Calculated properties

Task: estimate the GGA-PBEsol result for InGaAsSb (R3m) (uniaxial strain ε = -1% along [0001]).
Answer: unit-cell edge length a 4.320 Å, unit-cell parameter c 21.14 Å, mass density 5.561 g/cc, average nearest-neighbor distance 2.604 Å, shortest bond length from In to its first coordination sphere 2.618 Å and longest In–neighbour distance in the first coordination sphere 2.736 Å

Task: estimate the PBE+D4 result for Sb<sub>2</sub>Se<sub>2</sub>Te (R-3m) ((0001) plane strained biaxially by +2%).
Answer: strain energy 5.583 meV atom⁻¹ and mean in-plane stress (negative in compression) 1.556 GPa

Task: estimate the SevenNet-l3i5 (machine-learned potential) result for TiMoAl2 (Amm2).
Answer: formation energy -0.23 eV per atom

Q: What does HSE06@PBE give for an ultrathin sheet of MoSSe (uniaxial strain of -1.5% in the sheet plane, transverse to the shortest primitive vector) (remark: doubtful)?
A: The electron affinity (EA) is 3.90 eV.

Task: estimate the PET-MAD-S 1.6 (machine-learned potential) result for niobium molybdenum nitride (NbMoN<sub>2</sub>) (P-3m1) (remark: without LO-TO splitting).
Answer: maximum zone-center phonon frequency (no LO-TO splitting) 561 1/cm

Task: estimate the mBJ result for 6H-silicon carbide (P6<sub>3</sub>mc).
Answer: electron band mass 0.54 m_e
When it is measured, the electron mass is 0.61 m_e (6H).

Q: What does GGA-PBEsol give for Ga<sub>2</sub>In<sub>2</sub>AsSb<sub>3</sub> (Pm)?
A: The density of states within about 0.2 eV of the Fermi energy is 0.076 states/eV per atom.

Task: estimate the GGA-PBE result for Heusler VMn2Al (Fm-3m) (remark: doubtful: it includes the strain energy of another functional's geometry).
Answer: formation energy -0.33 eV per atom

Task: estimate the DFT-LDA result for zinc manganite (ZnMn<sub>2</sub>O<sub>4</sub>) (I4<sub>1</sub>/amd) (remark: not the ground state).
Answer: net magnetic moment μ 1.13 Bohr magnetons per atom

Task: estimate the GGA-PBE result for Si<sub>3</sub>P<sub>4</sub> (P6<sub>3</sub>).
Answer: formation energy 0.06 eV per atom

Task: estimate the GGA-PBE result for ordered Mg<sub>0.75</sub>Zn<sub>0.25</sub>O (Pm-3m).
Answer: energy per atom referenced to the R-3m structure -5.04 meV atom⁻¹

Task: estimate the r2SCANh result for Sr2TiSnO6 (P4/mmm).
Answer: computed band-gap energy 3.19 eV

Q: What does PBE0@PBE give for cadmium mercury zinc telluride (Cd<sub>2</sub>HgZnTe<sub>4</sub>) (P3m1)?
A: The computed minimum vertical band gap is 1.719 eV.

Q: What does GGA-PBEsol give for platinum nickel silicide (PtNiSi<sub>2</sub>) (P2<sub>1</sub>) ((001) plane strained biaxially by +1%) (remark: doubtful)?
A: The strain energy is 1.667 meV atom⁻¹.

Task: estimate the r2SCAN meta-GGA result for Nb<sub>2</sub>O<sub>3</sub>Se (P3m1) ((0001) plane strained biaxially by -1.5%).
Answer: density of states within about 0.2 eV of the Fermi energy 1.004 states/eV per atom

Q: What does PET-OMat-S (machine-learned potential) give for barium hafnium bismuth bromide (Ba<sub>2</sub>Hf<sub>2</sub>Bi<sub>3</sub>Br<sub>3</sub>) (P-6m2)?
A: The formation energy is -0.92 eV per atom.